PET-OMat-S (machine-learned potential) run on SrCu₂O₃ [Pmmn], uniaxially strained by -1% along [001] finished: elastic strain energy = 0.432 meV/atom, uniaxial normal stress (compression negative) = -0.978 GPa
SevenNet-l3i5 (machine-learned potential) run on Bi2TeO6 [Aea2], +0.75% biaxial strain in the (001) plane finished: elastic strain energy = 1.028 meV/atom, avg. in-plane stress (+ = tension) = 1.542 GPa
MACE-MPA-0 (machine-learned potential) run on Ir₃Pt₂Al₅ [P4/mmm], biaxially strained by +1% in the (001) plane finished: elastic strain energy = 1.424 meV/atom, avg. in-plane stress (+ = tension) = 1.529 GPa
PET-MAD-S 1.6 (machine-learned potential) run on Y2Ni8SiGe [Immm], +2% biaxial strain in the (001) plane finished: elastic strain energy = 9.017 meV/atom, avg. in-plane stress (+ = tension) = 5.272 GPa
r2SCAN run on Hg₂Cd₆S₇Se [P3m1], +2% biaxial strain parallel to (112̄0), zero out-of-plane strain finished: elastic strain energy = 7.403 meV/atom, avg. in-plane stress (+ = tension) = 2.407 GPa
MACE-MPA-0 (machine-learned potential) run on W2Ta3Ni [P4/mmm], +4.5% shear strain between [001] and [100] finished: elastic strain energy = 7.162 meV/atom, τ = 3.170 GPa
SevenNet-l3i5 (machine-learned potential) run on 6H-ZnS [P6₃mc], uniaxially strained by +3% along [112̄0] finished: elastic strain energy = 4.422 meV/atom, uniaxial normal stress (compression negative) = 2.314 GPa
PET-OMat-S (machine-learned potential) run on Ta₅Mn₄Ir [P4/mmm], uniaxially strained by +2.4% along [110] finished: elastic strain energy = 5.069 meV/atom, uniaxial normal stress (compression negative) = 4.656 GPa
PBEsol run on 36H-SiC, shear strain of +2.25% between the [0001] and [112̄0] directions finished: elastic strain energy = 2.599 meV/atom, τ = 3.579 GPa
PET-OMat-S (machine-learned potential) run on Sc₂CoRh₃Sn₂ [Fmmm], uniaxially strained by -1.5% along [100] finished: elastic strain energy = 1.173 meV/atom, uniaxial normal stress (compression negative) = -1.463 GPa
r2SCAN run on CaSiP₂O₈ [C2/c], -3.6% strain along [001], no Poisson relaxation finished: elastic strain energy = 9.530 meV/atom, uniaxial normal stress (compression negative) = -7.190 GPa
r2SCAN run on In₄GaSb₂As₃ [Cm], biaxially strained by -0.5% in the (100) plane finished: elastic strain energy = 0.527 meV/atom, avg. in-plane stress (+ = tension) = -0.541 GPa